{"compound": "rupture of the silicon–carbon bond of the low-k organosilicate model compound Si(CH3)(OH)2-CH3 by the HF2⁻ anion in an aqueous medium", "system": "3 further explicit waters, etchant at 1 mol/L, associative path", "method": "ωB97M-V/SMD//B3LYP-D4", "remark": "this method missed its lab check; the change with temperature is unreliable", "Gibbs free energy of activation ΔG‡ at 80 °C for the greatest climb from the reactants or any previously reached minimum [kJ mol⁻¹]": 162.2, "lg(k/s⁻¹) per bond from Eyring theory at 80 °C and c(etchant) = 1 mol/L": -11.1}
{"compound": "second transition state in the aqueous cleavage of the Si-P bond of Si(OH)3-PH2 (a cluster model of phosphorus-doped silicon) by water", "system": "3 further explicit waters, in pure water, associative path; at this point: Si-P breaks and H transfer", "method": "B3LYP-D4/C-PCM", "Si-P bond distance (bond to the leaving group) [angstrom]": 2.980, "absolute value of the imaginary frequency [1/cm]": 151}
{"compound": "the reaction N2O* → NO* + N* on Ru(0001) precovered with 2.0 CH2CHCHCH2 per nm²", "system": "1.02 nm² cell", "method": "harmonic transition-state theory on r²SCAN+rVV10//rev-vdW-DF2", "remark": "the same calculation in rev-vdW-DF2 missed its lab check on clean surfaces' barriers", "log10 of the forward rate constant in s⁻¹ at 200 °C": 11.4, "log10 of the forward rate constant in s⁻¹ at 300 °C": 11.7, "log10 of the forward rate constant in s⁻¹ at 400 °C": 11.9, "log₁₀(k_−1/s⁻¹), reverse step, per site with θ = 1 for each reacting adsorbate, T = 300 °C": -6.7, "log10 of the unblocked reaction probability per gas-surface encounter at 300 °C (no blocking by the layer)": 0.0}
{"compound": "rutile GeO2", "space_group": "P4_2/mnm, No. 136", "system": "nitrogen on the oxygen site (N_O), net spin 0 μB at charge +5 and 1 μB at charge +4, in a metastable form at charge +5", "method": "HSE06 hybrid DFT", "remark": "it has rearranged away from the named sites; the same atoms are lower as another defect; an unsure charge correction; such barriers missed their lab check, and real ones can be far lower", "ΔE_b for e⁻ capture (Marcus), initial charge state +5 [eV]": 0.70, "ΔE_b for hole capture, q = +4 (classical, from potential energy curves along the configuration coordinate) [eV]": 0.41, "Marcus barrier height for hole trapping at the defect with charge +4 [eV]": 0.40}
{"compound": "reactant complex of the gas-phase protolysis Al(CH3CH(CH3)O)(CH3)2 + CH3SH → Al(CH3CH(CH3)O)(CH3S)(CH3) + CH4", "system": "singlet", "method": "r²SCAN-D4//ωB97X-D3(BJ)", "remark": "not checked against measurements", "ΔH(298 K) relative to separated reactants [kJ mol⁻¹]": -58.4}
{"compound": "zinc-blende BN", "system": "manganese on the boron site (Mn_B), charge -1, spin 5/2, about Td symmetry, nucleus: N with 3 B at 1.50 Å and 1 Mn at 1.86 Å, 1.86 Å from the atom with the most spin, mean of 4 alike", "method": "r²SCAN on HSE06 geometries", "remark": "in a test radical the isotropic part was over 25% off the all-electron value", "¹⁴N isotropic hyperfine coupling constant [MHz]": 0.10, "¹⁴N anisotropic hyperfine constant b (A∥ = a + 2b) [MHz]": 0.90}
{"compound": "Zr substituting for Ti at the (113) twin boundary in C54 TiSi2", "system": "most stable site, one solute atom per 0.72 nm², with a the shortest axis and c the longest", "method": "r2SCAN meta-GGA", "smallest Zr-Si spacing around the Zr solute [angstrom]": 2.64, "smallest Zr-Ti spacing around the Zr solute [angstrom]": 3.28, "net Bader charge of the Zr solute [e]": 1.37, "Voronoi volume of the Zr solute [Å³]": 16.5}
{"compound": "alpha-quartz SiO2", "system": "defect pair of tin on the silicon site and the sodium interstitial (Sn_Si–Na_i), charge 0, spin 1/2, about C1 symmetry, nucleus: Si with 4 O at 1.60 to 1.63 Å, 3.11 Å from the atom with the most spin", "method": "DD-PBE0 on HSE06 geometries", "remark": "the isotropic part lacks core polarization", "²⁹Si Fermi contact term [MHz]": 9.22, "²⁹Si anisotropic HFCC A_aniso (A∥ = A_iso + 2A_aniso) [MHz]": -0.47}
{"compound": "formation of Ta(CH3O)4(NH)* and CH3OH* from Ta(CH3O)5(NH)* and H* on the nitrogen-terminated (10-11) facet of ε-TaN", "method": "optB88-vdW//rev-vdW-DF2", "remark": "this method puts whole depositions too far uphill", "Δ_rE for separately adsorbed species [eV]": 0.54}
{"compound": "SiC", "space_group": "F-43m", "system": "in shear on (110) along [1-10], other stresses relaxed", "method": "r2SCAN meta-GGA", "strain perpendicular to the slip plane at a shear strain of 21% [%]": -2.4, "strain perpendicular to the slip plane at a shear strain of 24.5% [%]": -3.2, "strain perpendicular to the slip plane at a shear strain of 28% [%]": -4.0, "strain perpendicular to the slip plane at a shear strain of 31.5% [%]": -4.9, "strain perpendicular to the slip plane at a shear strain of 35% [%]": -5.7, "strain perpendicular to the slip plane at a shear strain of 38.5% [%]": -6.6}
{"compound": "InGaZnO4 in the amorphous phase", "system": "O atom (bonded to 1 In and 2 Ga; 3.89 Å from the defect) at an O vacancy holding one H (charge -1; as H on metal; the missing O was bonded to 1 In, 2 Ga and 1 Zn; nearest metals Ga at 1.5 Å, Zn at 1.7 Å, In at 2.4 Å, Ga at 2.5 Å and Ga at 2.9 Å)", "method": "r2SCAN meta-GGA", "remark": "such values missed their lab check; a learned potential made the glass; it may ionize in a larger cell; metals trap two of the electrons, and in HSE06 such forms are almost never as stable as charge +1", "nuclear quadrupole coupling constant C_Q of ¹⁷O [MHz]": 5.71, "EFG asymmetry parameter η": 0.24}
{"compound": "a-In-Ga-O (cation ratio In:Ga = 1:5)", "system": "Ga atom (bonded to 4 O; 3.93 Å from the defect) at an O vacancy holding one H (charge +1; as H on metal; the missing O was bonded to 3 Ga; nearest metals Ga at 2.0 Å, Ga at 2.1 Å, Ga at 2.2 Å, In at 3.5 Å and In at 3.7 Å)", "method": "HSE06 on r²SCAN geometries", "remark": "such values missed their lab check; a learned potential made the glass", "⁷¹Ga quadrupolar coupling constant C_Q [MHz]": 15.4}
{"compound": "tetragonal (P4mm) BaTiO3(001) sandwiched between short-circuited Pt(001) electrodes", "system": "25 cation planes thick, ending in BaO, fcc Pt strained to fit the film, abrupt single-domain model, planes counted from the interface that the polarization points away from", "method": "r²SCAN+rVV10", "remark": "not checked against measurements", "out-of-plane polar cation–anion displacement δ_z in cation plane 19 [angstrom]": 0.14, "out-of-plane polar cation–anion displacement δ_z in cation plane 20 [angstrom]": 0.15, "out-of-plane polar cation–anion displacement δ_z in cation plane 21 [angstrom]": 0.14, "out-of-plane polar cation–anion displacement δ_z in cation plane 22 [angstrom]": 0.15, "out-of-plane polar cation–anion displacement δ_z in cation plane 23 [angstrom]": 0.15, "out-of-plane polar cation–anion displacement δ_z in cation plane 24 [angstrom]": 0.14}
{"compound": "a-InGaZnO (In:Ga:Zn = 1:4:1)", "system": "O atom (bonded to 1 Ga and 2 Zn; to 2 Ga and 2 Zn without the defect; 1.75 Å from the defect) at an O vacancy (charge +2; the missing O was bonded to 2 Ga and 2 Zn; nearest metals Ga at 2.0 Å, Zn at 2.4 Å, Ga at 2.8 Å, Zn at 2.9 Å and Zn at 3.3 Å)", "method": "HSE06 on r²SCAN geometries", "remark": "such values missed their lab check; a learned potential made the glass", "nuclear quadrupole coupling constant C_Q of ¹⁷O [MHz]": -5.58}
{"compound": "a-InGaZnO (In:Ga:Zn = 1:1:2)", "system": "O atom (bonded to 1 In and 3 Zn; 2.62 Å from the defect) at an O vacancy holding one H (charge -1; as H on metal; the missing O was bonded to 2 In and 2 Zn; nearest metals Zn at 1.7 Å, Zn at 2.0 Å, In at 2.1 Å, In at 2.1 Å and In at 3.1 Å)", "method": "HSE06 on r²SCAN geometries", "remark": "such values missed their lab check; a learned potential made the glass; it may ionize in a larger cell; metals trap two of the electrons, and in HSE06 such forms are almost never as stable as charge +1", "nuclear quadrupole coupling constant C_Q of ¹⁷O [MHz]": 1.22}
{"compound": "reaction Cu(CF3C(O)CC(CF3)O)(vtms)* → Cu(vtms)* + CF3C(O)CC(CF3)O* on Al/Cu-terminated θ-CuAl2(101)", "system": "vtms: vinyltrimethylsilane, SiC5H12", "method": "rev-vdW-DF2", "remark": "this method puts whole depositions too far uphill; a bond is so stretched that an adsorbate may be little more than its pieces", "Δ_rE for separately adsorbed species [eV]": -0.70}
{"compound": "Ge", "system": "defect pair of substitutional nitrogen and substitutional silicon (N_Ge–Si_Ge), in its lowest form at each charge", "method": "r2SCAN meta-GGA", "transition level ε(0/-1) measured from the VBM [eV]": 0.11, "pressure coefficient of ε(0/-1) − E_V [meV/GPa]": -8, "∂(E_CBM − ε(0/-1))/∂P [meV/GPa]": 54}
{"compound": "dissociation of adsorbed CH3CNCH into adsorbed CH2CNCH and H on the Co/Si-terminated CoSi2(110) surface", "method": "optB88-vdW//rev-vdW-DF2", "remark": "the same calculation in rev-vdW-DF2 missed its lab check", "activation energy from the adsorbed reactant [eV]": 0.74}
{"compound": "aqueous cleavage of the Si-O bond of Si(CH3)(OH)2-OSiH3 (a cluster model of a low-k organosilicate) by water (helped by F⁻)", "system": "3 further explicit waters, etchant at 1 mol/L, associative path", "method": "r²SCAN-D4/SMD//B3LYP-D4", "remark": "this method missed its lab check", "Gibbs free energy change for forming the intermediate adduct from the separated reactants at 25 °C [kJ mol⁻¹]": 73.1, "Gibbs free energy of TS2 (Si–O bond cleavage with H transfer) relative to the separated reactants at 25 °C [kJ mol⁻¹]": 78.3}
{"compound": "a-InGaZnO (In:Ga:Zn = 10:1:1)", "system": "O atom (bonded to 3 In and 1 Zn at 2.03 to 2.35 Å), defect-free, quenched sample 6", "method": "r2SCAN meta-GGA", "remark": "such values missed their lab check; a learned potential made the glass", "nuclear quadrupole coupling constant C_Q of ¹⁷O [MHz]": 1.48, "EFG asymmetry parameter η": 0.86}
{"compound": "antiparallel bilayer of GaSe-type AlS in AbbA CbbC stacking", "system": "sites lettered from the bottom, anions in capitals", "method": "r²SCAN+rVV10", "remark": "not checked against measurements", "E_VBM relative to the top-surface vacuum level, at k = Γ + 0.30(K − Γ) [eV]": -6.219, "layer 1 character of the valence-band maximum (bottom layer = 1) [%]": 50, "layer 2 character of the valence-band maximum (bottom layer = 1) [%]": 50, "E_CBM at M w.r.t. the vacuum above the top surface [eV]": -4.067, "fraction of the CBM probability density in layer 1 from the bottom [%]": 50, "fraction of the CBM probability density in layer 2 from the bottom [%]": 50}
{"compound": "Sc2O3 glass", "system": "one Ar atom, at one cell's lowest site, centred 0.81 Å from the nearest atom of the undisturbed glass, closest contact Ar to O 2.64 Å", "method": "r²SCAN on r²SCAN+rVV10 geometries", "remark": "not checked against measurements; a learned potential made the glass; bonds of the glass change", "ΔE_sol (free gas → dissolved state, negative if exothermic) [eV]": 2.42}
{"compound": "a-In-Zn-O (cation ratio In:Zn = 1:3)", "system": "Zn atom (bonded to 5 O at 1.96 to 2.13 Å), defect-free, quenched sample 7", "method": "r2SCAN meta-GGA", "remark": "such values missed their lab check; a learned potential made the glass; the sign means little, as η is near 1", "electric quadrupole interaction constant C_Q(⁶⁷Zn) [MHz]": 10.3, "EFG asymmetry parameter η": 0.90}
{"compound": "a-Ga-Zn-O (cation ratio Ga:Zn = 2:1)", "system": "Ga atom (bonded to 4 O; 3.79 Å from the defect) at an O vacancy holding one H (charge -1; as H on metal; the missing O was bonded to 3 Ga; nearest metals Ga at 1.2 Å, Ga at 1.8 Å, Ga at 2.8 Å, Ga at 2.9 Å and Zn at 3.5 Å)", "method": "r2SCAN meta-GGA", "remark": "not checked against measurements; a learned potential made the glass; metals trap two of the electrons; without the cell's charged background, about 0.2 eV higher per unit of positive charge; with the core hole its sign may differ", "initial-state chemical shift of the Ga 1s binding energy from its mean in the defect-free film [eV]": -0.32, "initial-state contribution to the Ga 1s binding energy shift, referenced to the same atom with no defect present [eV]": -0.25}
{"compound": "clean TiO2-terminated tetragonal SrTiO3(001) surface after substitution of 5.0 O nm⁻² by 2 F each", "system": "1.21 nm² cell", "method": "r²SCAN+rVV10", "remark": "a rebuilt layer, which a real surface needn't reach; the slab may be too thin", "mean net atomic charge (Bader) before modification, surface Sr that gains 1 added F neighbours [e]": 1.62, "avg. Bader partial charge, surface Sr carrying 1 added F, after modification [e]": 1.63, "average initial length of the Sr–O back bonds left unbroken by the modification, for surface Sr atoms that bond to 1 added F [angstrom]": 2.696, "d_bb(Sr–O), mean over intact back bonds, after modification, surface Sr bonded to 1 added F [angstrom]": 2.717}
{"compound": "cubic SrTiO3 (Pm-3m) with Y on 12.5% of the Sr sites (2.1×10²¹ cm⁻³)", "system": "periodic array of neutral dopants, at the undoped r2SCAN lattice, no spin-orbit coupling", "method": "r2SCAN meta-GGA", "remark": "not checked against measurements; forms that distort the whole host were lower", "electron Fermi energy (E_F − E_c) with the donors replaced by host atoms and their electrons compensated by jellium [eV]": 0.227}
{"compound": "gaseous TiO", "system": "name: titanium monoxide", "method": "B2GP-PLYP-D3(BJ)//ωB97X-D3(BJ)", "remark": "this method's mean absolute error is over its lab check's limit", "electron affinity E(optimized neutral) − E(optimized anion) [eV]": 1.10}
{"compound": "a-In-Ga-O (cation ratio In:Ga = 2:1)", "system": "Ga atom (bonded to 5 O at 1.85 to 2.24 Å), defect-free, quenched sample 5", "method": "r2SCAN meta-GGA", "remark": "such values missed their lab check; a learned potential made the glass", "⁷¹Ga quadrupolar coupling constant C_Q [MHz]": 16.8, "EFG asymmetry parameter η": 0.47}
{"compound": "AlN (wurtzite, overall cation-site occupancy: Mg 25%, Zr 25%, adjacent basal planes filled with dopants in turn)", "system": "stress-free, Al24Mg12Zr12N48 cell, uniform polarization reversal through the layered hexagonal structure", "method": "r²SCAN+rVV10", "remark": "not checked against measurements", "activation barrier for ferroelectric switching [meV per formula unit]": 54.8, "end-point energy difference of the switching path (final minus initial) at fixed dopant arrangement [meV per formula unit]": 0.0, "P_sp (half the switching charge along c) [μC cm⁻²]": 117.1}
{"compound": "diamond cubic Si", "space_group": "Fd-3m", "system": "Bi on Si's site next to Se on Si's site, charge +1, atom: Bi with 3 Si at 2.63 Å and 1 Se at 3.21 Å, part of the defect", "method": "PBEsol ΔSCF on r²SCAN geometries", "remark": "such values missed their lab check, which had only other elements; one k-point can split like atoms by about 0.3 eV; the frozen core may make Bi's shifts too large", "Bi 4f core-level binding energy shift relative to substitutional Bi on the Si site in charge state +1 [eV]": -0.67}
{"compound": "O vacancy with added 2 H near the interface of La-doped HfO2/SiO2 on Si(001)", "system": "0.2 Å into the amorphous HfO2 from interface 2, the first interface of SiO2 with HfO2", "method": "r2SCAN meta-GGA", "remark": "one site in one model; the passivant doesn't stay bonded at the defect; its depth differs with its charge; the same calculation in HSE06 missed its lab check", "(+4/+2) charge transition level above the Si VBM [eV]": 0.04}
{"compound": "carbon-doped BP (F-43m) with a dopant concentration of 6.7×10²⁰ atoms/cm³ (1.56% of the boron replaced)", "system": "periodic array of neutral dopants, at the undoped r2SCAN lattice, no spin-orbit coupling", "method": "LAK on r²SCAN geometries", "remark": "not checked against measurements", "calculated energy gap of the pure host crystal [eV]": 1.770}